First-principles data

crystal, symmetry, case, functional, surface energy [J/m2]
trigonal NiPtBa6, P-31c, "(10-10) face, 13.2 Å thick layer", DFT-PBEsol, 0.4
YRhPO, P4/nmm, "(100) surface, 7.8 Å film", DFT-PBEsol, 1.3